Calculated properties

r2SCAN meta-GGA run on In4NPAs2 in Pmm2, neutral P-on-In antisite (next to 2 N), 32-atom cell finished: largest displacement magnitude among host-lattice atoms = 0.501 Å
r2SCAN meta-GGA run on rhombohedral Ir6Nb7 in No. 166, neutral Nb vacancy (8-fold site), 52-atom cell finished: DOS near EF (about ±0.4 eV) = 0.793 states/eV per atom